Simulation summary

We ran PBEsol on Al-site Pb in AlPtRh2 [I-4m2] (1 in 8) and found that its ΔE_sub is 2.54 eV.

We ran r2SCAN on Sn-site As in CdP2Sn chalcopyrite (1 in 8) and found that its ΔE_sub is 1.48 eV.

We ran r2SCAN on Cu-site Ag in AlCu2PtSc4 [R-3m] (1 in 8) and found that its ΔE_sub is 0.04 eV.

When Ge-site Si in CuGeZr [I4/mmm] (1 in 10) is calculated with N12 (remark: doubtful: it includes the strain energy of another functional's geometry), the ΔE_sub is -0.37 eV.

When U-site Nb in Fe2P2U [I4/mmm] (1 in 5) is calculated with PBEsol, the ΔE_sub is 0.51 eV.

When O-site N (site 3 of 3) in Na2O3Te [P2_1/c] (1 in 24) is calculated with HSE06, the ΔE_sub is 5.11 eV.

We ran HSE06 on Bi substituting for Te (next to 1 Hg and 3 Zn) in HgZn3SeTe3 [P3m1] (1 in 12) and found that its ΔE_sub is 1.96 eV.

When Si substituting for Sb in NaBeSb [P63/mmc] (1 in 8) is calculated with LAK (remark: doubtful: it includes the strain energy of another functional's geometry), the ΔE_sub is 1.65 eV.